Calculated properties

With r2SCAN, we obtain for glassy Co63Ti14Ta12Fe11 (remark: a learned potential made the glass; some cells are partly ordered) a density of 9.53 g/cm³.
Calculations on SiO2-Ta2O5-MgO glass (molar ratio 53.4:24.2:22.4) with a learned potential yield a density of 4.532 g/cm³, a number density of 68.973 atoms/nm³ and a mean coordination of the cations of 4.721.
Calculations on TiO2-BaO glass (molar ratio 51:49) with r²SCAN+rVV10 (remark: a learned potential made the glass) yield a density of 4.67 g/cm³.
Calculations on Te48As26Ge21S5 glass with r²SCAN+rVV10 (remark: a learned potential made the glass) yield a density of 5.097 g/cm³, a Young's modulus of 20.735 GPa, a mean coordination of 2.713, a mean bond length of 2.590 Å and a formation energy of 0.053 eV/atom.
With r²SCAN+rVV10, we obtain for amorphous Sb29Ge20Te44Se7 (remark: a learned potential made the glass) a density of 5.732 g/cm³, a Young's modulus of 24.923 GPa, a mean coordination of 2.833, a mean bond length of 2.794 Å and a formation energy of 0.012 eV/atom.
With r²SCAN+rVV10, we obtain for Ta2O5-La2O3 glass (molar ratio 57:43) (remark: a learned potential made the glass) a density of 7.246 g/cm³, a Young's modulus of 81.495 GPa, a mean coordination of the cations of 6.526, a mean bond length of 2.242 Å and a formation energy of -3.392 eV/atom.
Calculations on Ge42Te30S28 glass with r²SCAN+rVV10 (remark: a learned potential made the glass) yield a density of 4.501 g/cm³, a Young's modulus of 25.807 GPa, a mean coordination of 2.833, a mean bond length of 2.493 Å and a formation energy of -0.074 eV/atom.
Calculations on Ta2O5-HfO2-SrO-ZrO2 glass (molar ratio 26.6:38:19:16.5) with r²SCAN+rVV10 (remark: a learned potential made the glass) yield a density of 7.48 g/cm³.
With a learned potential, we obtain for amorphous Si80Al20 oxynitride with 24% N a density of 2.577 g/cm³, a number density of 77.220 atoms/nm³ and a mean coordination of the cations of 4.023.
Calculations on amorphous In55Zn35W10 oxide with r²SCAN+rVV10 (remark: a learned potential made the glass) yield a density of 6.624 g/cm³, a Young's modulus of 97.955 GPa, a mean coordination of the cations of 5.162, a mean bond length of 2.082 Å and a formation energy of -1.787 eV/atom.
Calculations on amorphous Co80P20 with r2SCAN (remark: a learned potential made the glass) yield a density of 8.122 g/cm³, a mean coordination of 12.015, a mean bond length of 2.483 Å and a formation energy of -0.097 eV/atom.
With r²SCAN+rVV10, we obtain for Te46Ge40Sb14 glass (remark: a learned potential made the glass) a density of 5.601 g/cm³, a Young's modulus of 28.334 GPa, a mean coordination of 2.967, a mean bond length of 2.726 Å and a formation energy of 0.070 eV/atom.
With r2SCAN, we obtain for amorphous Co71Ti15B14 (remark: a learned potential made the glass) a density of 7.76 g/cm³.
Calculations on (Al2O3)0.625(P2O5)0.375 glass with r²SCAN+rVV10 (remark: a learned potential made the glass) yield a density of 2.69 g/cm³.
With a learned potential, we obtain for Si0.81Y0.19O1.07N0.55 glass a density of 3.148 g/cm³, a number density of 77.153 atoms/nm³ and a mean coordination of the cations of 4.452.
Calculations on Al2O3-TiO2 glass (molar ratio 58.7:41.3) with r²SCAN+rVV10 (remark: a learned potential made the glass) yield a density of 3.372 g/cm³, a Young's modulus of 149.830 GPa, a mean coordination of the cations of 4.872, a mean bond length of 1.853 Å and a formation energy of -3.232 eV/atom.
Calculations on amorphous Si60Ca40 oxide with r²SCAN+rVV10 (remark: a learned potential made the glass) yield a density of 2.75 g/cm³.
Calculations on amorphous silicon aluminum titanium oxynitride (Al/(Si+Al+Ti) = 0.45, Ti/(Si+Al+Ti) = 0.06, N/(N+O) = 0.36) with a learned potential yield a density of 2.849 g/cm³, a number density of 83.003 atoms/nm³ and a mean coordination of the cations of 4.173.
Calculations on Al2O3-MgO glass (molar ratio 55:45) with r²SCAN+rVV10 (remark: a learned potential made the glass) yield a density of 3.11 g/cm³.
Calculations on ZnO-SnO2-WO3 glass (molar ratio 56:34:10) with r²SCAN+rVV10 (remark: a learned potential made the glass) yield a density of 6.344 g/cm³, a Young's modulus of 102.873 GPa, a mean coordination of the cations of 5.000, a mean bond length of 2.013 Å and a formation energy of -1.756 eV/atom.
With r²SCAN+rVV10, we obtain for hydrogenated amorphous silicon, with 10% H (remark: a learned potential made the glass) a density of 2.16 g/cm³.
Calculations on Ta61Zr26N13 glass with r2SCAN (remark: a learned potential made the glass) yield a density of 12.467 g/cm³, a mean coordination of 11.747, a mean bond length of 2.962 Å and a formation energy of -0.215 eV/atom.
With r²SCAN+rVV10, we obtain for Se35Te34Sb31 glass (remark: a learned potential made the glass) a density of 5.53 g/cm³.
With r²SCAN+rVV10, we obtain for Al2O3-ZrO2-SiO2-Li2O glass (molar ratio 61.3:16.8:15.1:6.7) (remark: a learned potential made the glass) a density of 3.30 g/cm³.